Simulation summary

[rev-vdW-DF2] SiC (P-6m2) (remark: doubtful: it includes the strain energy of another functional's geometry): ΔE relative to R3m = 1319 meV atom⁻¹